ωB97X-D3(BJ) gives the transition state for the gas-phase protolysis reaction SiH<sub>2</sub>I<sub>2</sub> + HBr → SiHBrI<sub>2</sub> + H<sub>2</sub> (singlet path) a hydrogen–hydrogen separation in the developing bond of 0.91 Å and a MBO of the forming H–H bond of 0.45. r2SCAN+rVV10 gives single P atom on free-standing 1H-MoS<sub>2</sub> (monolayer), O_S substitutional defect on the upper face (at the transition state for passing through) (remark: bonds of the sheet break open) a z coordinate above the sheet's mid-plane of 0.42 Å, an AIM atomic charge q(P) of 0.32 e, a magnetic moment in the PAW sphere of P of 0.01 μB, a d<sub>min</sub>(guest P–sheet S) of 2.03 Å, a d<sub>min</sub>(guest P–sheet Mo) of 2.23 Å and a largest sheet-atom displacement of 0.92 Å. DFT-r2SCAN gives an O atom (bonded to 1 In, 1 Ga and 1 Zn; 2.85 Å from the defect) at interstitial H (charge -1; as H on metal; nearest metals In at 1.8 Å, In at 2.3 Å, Ga at 2.4 Å, Ga at 2.7 Å and Ga at 3.1 Å) in In-Ga-Zn oxide (amorphous, 1:3:2 metal atomic ratio) (remark: such values missed their lab check; a learned potential made the glass; usually not the lowest form at this charge; includes a lasting rearrangement of the glass) an electric quadrupole coupling constant C_Q of the O-17 nucleus of 4.05 MHz and an asymmetry parameter of the nuclear quadrupole interaction of 0.65. DFT-r2SCAN gives amorphous HfAl<sub>2</sub>O<sub>5</sub> with one added Ir atom (charge +1, mean over cells) (remark: not checked against measurements; a learned potential made the glass; may be too low, as a lower state was found; a lower path may be missing; an electronic state is unsure) a barrier for 10 Å migration out of its deepest site of 4.10 eV. B3LYP-D4/C-PCM predicts that the second transition state in the aqueous cleavage of the Si-F bond of Si(OH)3-F by OH⁻ (2 further explicit waters, etchant at 1 mol/L, associative path; at this point: Si-F breaks) has a length of the Si–F bond to the leaving group of 2.132 Å and a magnitude of the unstable-mode frequency of 156 1/cm. r2SCAN+rVV10//rev-vdW-DF2 predicts that HCOOH* → CHOH* + O* on Ru(0001) precovered with 5.9 Cl/nm² (1.02 nm² cell) (remark: the same calculation in rev-vdW-DF2 missed its lab check on clean surfaces' barriers) has an intrinsic activation energy of the surface step, from the adsorbed reactant of 1.04 eV and a coverage-induced shift of the transition-state energy from its clean-surface value, both relative to the gas phase of 0.48 eV. RPBE gives Au_3 adsorbed on the (2×1) O/Mo(110) surface with 0.50 ML O in triply coordinated sites (lowest form found, unreacted with the surface) (remark: the same calculation in r2SCAN+rVV10 missed its lab check) an E<sub>b</sub> = [n E<sub>adatom</sub>/slab − E<sub>cluster</sub>/slab − (n − 1) E<sub>slab</sub>]/n of 0.11 eV, a detachment energy of one atom to an isolated adatom of 0.22 eV, an E<sub>form</sub> per atom (vs. bulk metal) of 0.13 eV and an average binding energy per atom of the supported cluster, free-atom reference (positive = bound) of 2.33 eV. RPBE//rev-vdW-DF2 gives the step HCOOH* → HCOO* + H* on hfac-precovered Ir(111) (1.9 hfac/nm²) (1.61 nm² cell, hfac: hexafluoroacetylacetonate) (remark: the reactant is unbound in this method, so this means little) an intrinsic activation energy of the surface step, from the adsorbed reactant of 0.54 eV. B3LYP-D4/C-PCM with no outer waters predicts that the [Hf(C<sub>6</sub>H<sub>12</sub>NO<sub>3</sub>)(OH)(H<sub>2</sub>O)<sub>2</sub>] species in an aqueous medium (capped octahedral, singlet, ligand bound by 3 alcohol O and 1 amine N; ligand, in any protonation state: triethanolamine) has an O–H bond length for the most positively charged H of 0.971 Å, a zero-point energy (ZPE) of 652.0 kJ mol⁻¹ and a number of atoms directly bonded to the hafnium atom of 7. DFT-r2SCAN predicts that an O atom (bonded to 3 In and 1 Ga; 3.21 Å from the defect) at interstitial H (charge +1; as a hydroxyl; nearest metals In at 2.5 Å, In at 2.6 Å, In at 2.8 Å, Ga at 2.8 Å and In at 3.1 Å) in non-crystalline In-Ga oxide of metal composition In:Ga = 2:1 (remark: not checked against measurements; a learned potential made the glass; without the cell's charged background, about 0.2 eV higher per unit of positive charge; with the core hole its sign may differ) has an initial-state oxygen 1s core-electron binding energy minus its mean value in the film without defects of 0.10 eV and a defect-induced initial-state shift in the O 1s binding energy of the same atom of 0.14 eV. r2SCAN+rVV10 predicts that an F atom (bonded to C, and to Zr of the surface) of intact adsorbed CHF3 on hydroxylated monoclinic ZrO<sub>2</sub> (-111) facet with 4.5 μ-OH groups per nm² (coverage 0.75 per nm²) has a length of the F–C bond of 1.37 Å, a F(adsorbate)-Zr(surface) bond distance of 2.58 Å and a height above the topmost non-hydrogen atom of the adsorbate-free surface of 0.9 Å. LAK on r2SCAN geometries predicts that a Ga atom (with a share of the trapped electrons; neighbours O at 1.83, 1.92 and 1.96 Å; nearest metal Ga at 2.51 Å; 1.61 Å from the defect) at an O vacancy (charge 0; the missing O was bonded to 3 Ga; nearest metals Ga at 1.6 Å, Ga at 1.6 Å, Ga at 2.7 Å, Ga at 3.1 Å and Ga at 3.6 Å) in am-Ga<sub>2</sub>O<sub>3</sub> (remark: such values missed their lab check; a learned potential made the glass) has a ⁷¹Ga quadrupole coupling constant (C_Q) of -29.0 MHz and an asymmetry parameter of the nuclear quadrupole interaction of 0.42. rev-vdW-DF2//r2SCAN+rVV10 predicts that the reaction Ti(tfac)3* + Htfac(g) → Ti(tfac)4* + H* (on O) (tfac = trifluoroacetylacetonate) at a top Ti atom (originally bonded to 5 O) on bare anatase TiO<sub>2</sub>(101) (1.55 nm² cell) (remark: not checked against measurements; a state may be metastable; crowded by its periodic images) has a reaction energy of the ligand's uptake of -0.80 eV. harmonic transition-state theory on RPBE//rev-vdW-DF2 gives dissociation of adsorbed SiHCl<sub>3</sub> into SiCl<sub>3</sub>* and H* on Si-terminated WSi<sub>2</sub>(112) (tetragonal phase) bearing 9.6 CO per nm² (1.24 nm² cell) (remark: the surface itself rearranges; the layer rearranges into a lower form than its reference; the layer has a lower arrangement that the search missed; the barrier may be far too high, as the path may not begin at the reactant's lowest pose; the saddle has no imaginary mode on a rigid slab; a structure isn't fully relaxed; counts from the reactant's rearranged layer; the top may be too high, as its layer is in a higher form than the reactant's; the search may have missed a lower arrangement of the layer; may include a further rebuilding of the surface; the layer is metastable; the saddle is mainly another motion than the bond's breaking; may be too fast, as any rise to the separated fragments isn't counted; the reactant is unbound in this method, so this means little) a 200 °C forward rate constant, log10(k/s⁻¹) of -5.2, a 300 °C forward rate constant, log10(k/s⁻¹) of -2.2 and a 400 °C forward rate constant, log10(k/s⁻¹) of 0.0. r2SCAN with a full core hole gives an O atom (neighbours In at 2.08 Å (which has 5 O), In at 2.10 Å (4 O), In at 2.27 Å (4 O), In at 2.30 Å (5 O); 2.69 Å from the defect) at an O vacancy (charge 0; the missing O was bonded to 3 In and 1 Zn; nearest metals Zn at 1.5 Å, In at 2.1 Å, In at 2.1 Å, In at 2.6 Å and In at 3.5 Å) in amorphous In-Ga-Zn oxide (In:Ga:Zn = 2:1:1) (remark: such values missed their lab check; a learned potential made the glass; it may ionize in a larger cell) a change in oxygen K-edge X-ray absorption onset energy from that of the same atom without the defect of -0.23 eV and an O K-edge XANES centroid shift (same atom, with defect minus without) of -0.13 eV. LAK ΔSCF on r2SCAN geometries predicts that a Ga atom (neighbours O at 1.89, 1.90, 1.97 and 2.01 Å; H at 1.62 Å; nearest metal Ga at 2.97 Å; 1.62 Å from the defect) at an O vacancy holding two H (charge 0; as two H on metals; the missing O was bonded to 3 Ga; nearest metals Ga at 1.7 Å, Ga at 1.9 Å, Ga at 2.0 Å, Ga at 3.2 Å and Zn at 3.2 Å) in amorphous Ga-Zn oxide (Ga:Zn = 5:1) (remark: not checked against measurements; a learned potential made the glass; includes a lasting rearrangement of the glass) has an E<sub>B</sub>(Ga 2p) − ⟨E<sub>B</sub>(Ga 2p, defect-free film)⟩ of -0.34 eV. r2SCAN+rVV10 gives a shorted capacitor of polar (Pca21) Hf0.5Zr0.5O2 (001) between O-ended RuO2(100) electrodes (8 cation planes thick, ordered alloy, rutile RuO2 strained to fit the film, abrupt single-domain model, polarization counted from cubic fluorite, with 1/2 O removed and 1/2 N added for each outermost cation at its top interface) (remark: not checked against measurements; an electrode reconstructed; sensitive to spin; such voltages were far off in lab checks, mostly with the wrong sign) a built-in bias V<sub>bi</sub> (TE minus BE electron barrier, D = 0) of -0.78 V. r2SCAN+rVV10 gives the reaction Si-O-H* + ZrCl4 → Si-O-ZrCl3* + HCl (next cycle's ligand exchange; following O-H* + SiCl4 → O-SiCl3* + HCl and then O-SiCl3* + H2O → O-SiCl2(OH)* + HCl and then O-SiCl2(OH)* + H2O → O-SiCl(OH)2* + HCl and then O-SiCl(OH)2* + H2O → O-Si(OH)3* + HCl; the grafted Si is bonded to one O of the surface) on (101)-oriented alpha-cristobalite SiO<sub>2</sub> with a silanol number of 4.9 OH/nm2 (all single silanols) (1.63 nm² cell) an E<sub>HOMO</sub> (slab, vs. vacuum, before reaction) of -7.95 eV, a lowest unoccupied energy level of the starting slab with respect to vacuum of -1.39 eV and a change in the supercell dipole moment along the outward surface normal from the pre-reaction surface to the TS of -0.53 e Å. r2SCAN molecular dynamics gives the recoil ejection of HfCl from the surface of chlorinated monoclinic HfO<sub>2</sub>(-111) with 2.3 terminal and 6.9 bridging Cl per nm² (kick along the outward normal to the group HfCl as a whole, which has 5 Hf-O and 1 Hf-Cl bonds to the surface and whose Hf lies 2.30 Å below the highest atom, 1.31 nm² cell at 0 K, one trajectory after a recoil of 22.82 eV, the departing fragment being the kicked atoms with any ligands that hung on them, less any that have broken away) a sphere-projected magnetic moment of the leaving fragment at 109.73 fs of 0.00 μB, a sphere-projected magnetic moment of the leaving fragment at 139.9 fs of 0.00 μB, a sphere-projected magnetic moment of the leaving fragment at 172.9 fs of 0.00 μB, a sphere-projected magnetic moment of the leaving fragment at 211.9 fs of 0.00 μB, a sphere-projected magnetic moment of the leaving fragment at 259.9 fs of 0.00 μB and a sphere-projected magnetic moment of the leaving fragment at 307.9 fs of 0.04 μB. DFT (LDA) predicts that perovskite (CaTiO<sub>3</sub>)_8 containing 2 Ca-site Bi and 2 Ti-site Sc (one quasi-random cell, stress-free, space group P1, pseudocubic axes a ≤ b ≤ c) (remark: the same calculation in r2SCAN+rVV10 missed its lab check; the perovskite cell's tilts and polarity may come from its cation order; the cell is polar, so this may be a frozen ferroelectric's response) has a soft-mode wavenumber along a of 93 1/cm, a b-axis soft-mode frequency of 103 1/cm, a soft TO mode frequency for E ∥ c of 114 1/cm, a soft-mode fraction of the ionic dielectric constant along a of 0.11, a proportion of the ionic dielectric response along b arising from the soft phonon of 0.32 and a soft-mode fraction of the ionic dielectric constant along c of 0.19. HSE06 (relaxed in HSE06) gives N on O's site in amorphous Ga-Zn oxide (Ga:Zn = 1:2) (at an O site originally bonded to Ga at 1.77 Å, Zn at 1.90 Å, Zn at 1.96 Å) (remark: a learned potential made the glass; not checked against measurements, and a related check on crystals missed; one site in one model) an O vacancy filling energy relative to ½N<sub>2</sub> (q = 0 empty, q = -1 filled, E<sub>F</sub> at the CBM, negative if exothermic) of 0.52 eV and an O vacancy filling energy relative to ½N<sub>2</sub> (q = +2 empty, q = -1 filled, E<sub>F</sub> at the CBM, negative if exothermic) of -1.07 eV. rev-vdW-DF2//r2SCAN+rVV10 predicts that the etch step (*As)2(*AsF)InF → the surface without it + InF(g) (InF leaving; once the site has reacted with 1 F2) on bare InAs(110) surface (1.57 nm² cell) (remark: not checked against measurements; it's only for a move to another site) has a ΔE to the adsorbed final state, prior to desorption of 0.30 eV. RPBE on r2SCAN geometries gives vanadium on the Cu site in tetragonal CuAl<sub>2</sub> (I4/mcm) a V magnetic moment of 1.17 μB. harmonic transition-state theory on rev-vdW-DF2 gives the Ti(C<sub>6</sub>H<sub>6</sub>)<sub>2</sub>* → Ti(C<sub>6</sub>H<sub>6</sub>)* + C<sub>6</sub>H<sub>6</sub>* step on Si-terminated C54 TiSi<sub>2</sub>(111) at a pre-coverage of 8.8 Si nm⁻² (1.82 nm² cell) (remark: this method missed its lab check on clean surfaces' barriers; the search may have missed a lower arrangement of the layer; DFT didn't follow the whole path; may be too fast, as any rise to the separated fragments isn't counted) a 200 °C forward rate constant, log10(k/s⁻¹) of 5.0, a 300 °C forward rate constant, log10(k/s⁻¹) of 6.8, a 400 °C forward rate constant, log10(k/s⁻¹) of 8.0 and a reactive sticking coefficient at 300 °C (log10) of 0.0. rev-vdW-DF2 with spin-orbit coupling predicts that a bilayer of WSiGeN4 (N-Si-N-W-N-Ge-N from the bottom) on WSiGeN4 (N-Ge-N-W-N-Si-N from the bottom) in AbBcBbA BaAcAaB stacking (sites lettered from the bottom, anions in capitals) (remark: not checked against measurements) has an absolute Γ-point VBM position (referenced to the vacuum above) of -5.689 eV, a layer-projected weight of the valence band maximum (VBM) on layer 1 from the bottom of 50 %, a layer-projected weight of the valence band maximum (VBM) on layer 2 from the bottom of 50 %, a conduction band edge at K with respect to the vacuum level above the slab of -4.086 eV, a contribution of layer 1 from the bottom to the conduction band minimum of 50 % and a contribution of layer 2 from the bottom to the conduction band minimum of 50 %. DD-RSH-CAM predicts that vanadium (V, which isn't a vacancy) on In's site in InAl3As4 (P-43m) (an ordered alloy) (remark: less sure for a partly filled d or f shell; this method missed its lab check) has an acceptor level (0/-) above E<sub>v</sub> of 1.37 eV and an acceptor level (0/-) below E<sub>c</sub> of 0.89 eV. r2SCAN on r2SCAN+rVV10 geometries predicts that the reaction La-O + H2 → La-H + H-O of one molecule with one La-O bond in LaAlO<sub>3</sub> in non-crystalline form (mean over 3 typical bonds) (remark: barely checked against measurements; a learned potential made the glass; probably about 0.2 eV too low, to judge by coupled cluster on molecules; the search is unsure in glasses with a metal; at some sites the attacked bond doesn't fully break; at some sites it includes a lasting rearrangement of the glass) has an E<sub>TS</sub> (vs. free gas + empty glass) of 2.02 eV. CCSD(T)//ωB97X-D3(BJ) gives the abstraction reaction Si(CH<sub>3</sub>)<sub>4</sub> + O → Si(CH<sub>2</sub>)(CH<sub>3</sub>)<sub>3</sub> + OH in the gas phase (remark: the same calculation in ωB97M-V missed its lab check on activation energies) a ΔH‡(298 K) relative to separated reactants on the triplet surface of 28.7 kJ mol⁻¹. LAK ΔSCF on r2SCAN geometries predicts that an In atom (with a share of the trapped electrons; neighbours O at 2.17, 2.19, 2.25, 2.43 and 2.57 Å; nearest metal Zn at 2.69 Å; 1.89 Å from the defect) at an O vacancy (charge 0; the missing O was bonded to 2 In and 2 Zn; nearest metals Zn at 1.6 Å, In at 1.9 Å, In at 2.4 Å, Zn at 2.6 Å and Ga at 3.3 Å) in In-Ga-Zn oxide (amorphous, 1:1:2 metal atomic ratio) (remark: not checked against measurements; a learned potential made the glass) has an E<sub>B</sub>(In 3d) − ⟨E<sub>B</sub>(In 3d, defect-free film)⟩ of -0.08 eV. r2SCAN+rVV10 gives a short-circuited Al(111)/wurtzite Al<sub>0.67</sub>Sc<sub>0.33</sub>N(0001)/Al(111) capacitor (8 cation planes thick, ordered alloy with zigzag chains of the rarer cation, fcc Al strained to fit the film, abrupt single-domain model, polarized from bottom to top, with one N vacancy in the layer of cation plane 6 from the bottom, one per 55 Å², neutral cell, planes counted from the interface that the polarization points away from) (remark: not checked against measurements; an electrode reconstructed) a cation–anion polar displacement along the film normal in cation plane 7 of 0.56 Å and a cation–anion polar displacement along the film normal in cation plane 8 of 0.61 Å. r2SCAN on r2SCAN+rVV10 geometries gives one Kr atom in Al<sub>3</sub>O<sub>3</sub>N in non-crystalline form (at one cell's bottleneck, centred 1.16 Å from the nearest atom of the undisturbed glass, closest contact Kr to Al 2.45 Å) (remark: not checked against measurements; a learned potential made the glass; bonds of the glass change; the gas only turns or shifts at the saddle; a lower path may be missing) an E<sub>a</sub> for permeation (highest transition state on the easiest route through the glass vs. the free gas) of 6.91 eV and a migration barrier from the lowest-energy site to the highest saddle point on the most favorable path through the glass of 4.48 eV. PBE0-D3(BJ)//ωB97X-D3(BJ) predicts that the gas-phase dissociative ionization e⁻ + La(OEt)3 → La(OEt)2 + OEt⁺ (rearranged) + 2 e⁻ (remark: not checked against measurements) has a thermodynamic threshold (T = 0 K) of 10.77 eV.